DFT results

MgPb3SnS5 (R3m, rhombohedral); MACE-MPA-0 (machine-learned potential) (remark: without LO-TO splitting); highest phonon wavenumber at q = 0 (without LO–TO splitting): 277 cm^-1
Ga7As5Sb2 (R3m); PET-OMAD-S+D3(BJ) (machine-learned potential) (remark: without LO-TO splitting); highest phonon wavenumber at q = 0 (without LO–TO splitting): 270 cm^-1
V2NbCo3 (P4/mmm, tetragonal); HSEsol (remark: doubtful: it relaxed to a cell whose proportions differ from the given one's by over 8%; without LO-TO splitting); highest phonon wavenumber at q = 0 (without LO–TO splitting): 312 cm^-1
C3H9ISn (P2_1/m, monoclinic), under 3 GPa; rVV10 (remark: without LO-TO splitting); highest phonon wavenumber at q = 0 (without LO–TO splitting): 3126 cm^-1
Ba4Co2AuZn (P-6m2, hexagonal); SevenNet-0 (machine-learned potential) (remark: without LO-TO splitting); highest phonon wavenumber at q = 0 (without LO–TO splitting): 107 cm^-1
MoFe2Pt (I-4m2); EAM (force field) (remark: without LO-TO splitting); highest phonon wavenumber at q = 0 (without LO–TO splitting): 230 cm^-1
W2MoCo2Si4 (P3m1, trigonal); PET-OMat-S (machine-learned potential) (remark: without LO-TO splitting); highest phonon wavenumber at q = 0 (without LO–TO splitting): 349 cm^-1
ordered Ba0.5Sr0.5PtPb3 (Amm2, orthorhombic); PET-OMAD-S (machine-learned potential) (remark: without LO-TO splitting); highest phonon wavenumber at q = 0 (without LO–TO splitting): 146 cm^-1
LiIrSn2 (Cmcm, orthorhombic); PET-OMat-S (machine-learned potential) (remark: doubtful: it relaxed to a cell whose proportions differ from the given one's by over 8%; without LO-TO splitting); highest phonon wavenumber at q = 0 (without LO–TO splitting): 225 cm^-1
Rh4Co2In2BC (I4/mmm, tetragonal); PET-OMat-S (machine-learned potential) (remark: without LO-TO splitting); highest phonon wavenumber at q = 0 (without LO–TO splitting): 681 cm^-1
CaCrS2 (P4/nmm, tetragonal); PET-OMat-S (machine-learned potential) (remark: without LO-TO splitting); highest phonon wavenumber at q = 0 (without LO–TO splitting): 373 cm^-1
BiPTe3 (R3m, rhombohedral); PET-OMAD-S+D3(BJ) (machine-learned potential) (remark: without LO-TO splitting); highest phonon wavenumber at q = 0 (without LO–TO splitting): 254 cm^-1
hcp Hf (P63/mmc); optB88-vdW (remark: without LO-TO splitting); highest phonon wavenumber at q = 0 (without LO–TO splitting): 110 cm^-1
NaCoC4O4 (I-4m2, tetragonal); PET-OMat-S (machine-learned potential) (remark: without LO-TO splitting); highest phonon wavenumber at q = 0 (without LO–TO splitting): 1993 cm^-1
UAsTe (P4/nmm, tetragonal); DFT-r2SCAN (remark: doubtful; without LO-TO splitting); highest phonon wavenumber at q = 0 (without LO–TO splitting): 180 cm^-1
MgPd5Cu2 (I4/mmm, tetragonal); PET-MAD-S 1.6 (machine-learned potential) (remark: without LO-TO splitting); highest phonon wavenumber at q = 0 (without LO–TO splitting): 256 cm^-1
BaCaSbH (P6_3mc, hexagonal); DFT-PBEsol (remark: without LO-TO splitting); highest phonon wavenumber at q = 0 (without LO–TO splitting): 898 cm^-1
Rb3TcH6 (Fm-3m, cubic); PET-OMat-S (machine-learned potential) (remark: without LO-TO splitting); highest phonon wavenumber at q = 0 (without LO–TO splitting): 1705 cm^-1
ordered PbSnS0.5Te1.5 (P4mm, tetragonal); PET-OMat-S (machine-learned potential) (remark: without LO-TO splitting); highest phonon wavenumber at q = 0 (without LO–TO splitting): 216 cm^-1
Ti2Mo2C3 (R-3m, rhombohedral); PET-OMat-S (machine-learned potential) (remark: without LO-TO splitting); highest phonon wavenumber at q = 0 (without LO–TO splitting): 643 cm^-1
Re3Si (Pm-3n, cubic); DFT-PBEsol (remark: without LO-TO splitting); highest phonon wavenumber at q = 0 (without LO–TO splitting): 303 cm^-1
ordered Cd0.375Hg0.125Zn0.5S (R3m, rhombohedral); Stillinger-Weber (force field) (remark: without LO-TO splitting); highest phonon wavenumber at q = 0 (without LO–TO splitting): 451 cm^-1
Ta3TiC2Si2 (P3m1, trigonal); PET-OMat-S (machine-learned potential) (remark: without LO-TO splitting); highest phonon wavenumber at q = 0 (without LO–TO splitting): 640 cm^-1
ordered InAs0.8Sb0.2 (R-3m, rhombohedral); PET-OMAD-S (machine-learned potential) (remark: without LO-TO splitting); highest phonon wavenumber at q = 0 (without LO–TO splitting): 139 cm^-1
Sc3YGaN5 (Imm2, orthorhombic); PET-MAD-S 1.6 (machine-learned potential) (remark: without LO-TO splitting); highest phonon wavenumber at q = 0 (without LO–TO splitting): 667 cm^-1
Y2Ru3Li (R-3m, rhombohedral); PET-OMat-S (machine-learned potential) (remark: without LO-TO splitting); highest phonon wavenumber at q = 0 (without LO–TO splitting): 458 cm^-1
AgCu2Al3 (P-3m1, trigonal); MACE-MPA-0 (machine-learned potential) (remark: without LO-TO splitting); highest phonon wavenumber at q = 0 (without LO–TO splitting): 267 cm^-1
Ag2AuGa4 (C2/m, monoclinic); DFT-PBEsol (remark: without LO-TO splitting); highest phonon wavenumber at q = 0 (without LO–TO splitting): 212 cm^-1
Hf2Fe6B (Fm-3m, cubic); PET-OMat-S (machine-learned potential) (remark: without LO-TO splitting); highest phonon wavenumber at q = 0 (without LO–TO splitting): 565 cm^-1
Sc3SnP2 (P6_3/mmc, hexagonal); DFT-PBEsol (remark: without LO-TO splitting); highest phonon wavenumber at q = 0 (without LO–TO splitting): 365 cm^-1
FeCuSi (P6_3/mmc, hexagonal); DFT-r2SCAN (remark: not the ground state; doubtful; without LO-TO splitting); highest phonon wavenumber at q = 0 (without LO–TO splitting): 349 cm^-1
Ca2BiTaO6 (Fm-3m); MACE-MPA-0 (machine-learned potential) (remark: without LO-TO splitting); highest phonon wavenumber at q = 0 (without LO–TO splitting): 820 cm^-1